According to r²SCAN on PBEsol geometries, random substitution of titanium by niobium in orthorhombic TiSi2 (Fddd) (Ti-site fraction 19%, overall site fraction 6.2/100) has a density of states at the Fermi level of 0.27 states/(eV atom).
At the r²SCAN on PBEsol geometries level, random substitution of tantalum by copper in cubic Ta (Im-3m) (6.0 defects per 100 lattice sites) shows a density of states at the Fermi level of 1.1 states/(eV atom).
According to r2SCAN meta-GGA, a free-standing 0.92 nm diameter [110] nanowire of Nb3Al (Pm-3n) (28 atoms per repeat, as Al7Nb21) (remark: magnetic here, unlike the bulk, perhaps spuriously; functionals differ widely on its moments) has a density of states at the Fermi level of 0.494 states/(eV atom).
According to PBEsol + non-self-consistent spin-orbit coupling on rescaled r²SCAN geometries, a free-standing 0.4 nm thick (001) film of Pt2Si (I4/mmm) (3 atomic layers, both faces Si-terminated) has a density of states at the Fermi level of 0.151 states/(eV atom).
According to r2SCAN meta-GGA, an isolated [001] wire in vacuum, 0.84 nm in diameter, of orthorhombic RhSi (Pnma) (26-atom Rh13Si13 repeat unit) (remark: partly reconstructed from the ideal cut) has a density of states at the Fermi level of 0.767 states/(eV atom).
According to PBEsol + non-self-consistent spin-orbit coupling on rescaled r²SCAN geometries, an unsupported (001) film with a thickness of 0.57 nm, made of tetragonal TaP (I4_1md) (4-atomic-layer slab, asymmetric termination, ordered H adsorption on the Ta-terminated top side at a coverage of 9 × 10¹⁴ atoms/cm²) (remark: the relaxation wasn't fully converged; functionals differ widely on its moments) has a density of states at the Fermi level (per atom of the conductor) of 0.824 states/(eV atom).